Simulation summary

compound, space group, functional, formation energy [eV/atom]
monoclinic VLi2OF4, #9, r2SCAN+U, -3.02